We ran PBEsol+DMFT on L12 MnPt3 (Pm-3m) and found that its largest paramagnetic-state d-shell local moment at long times is 3.960 μB and its maximum instantaneous local moment of a d shell is 4.066 μB.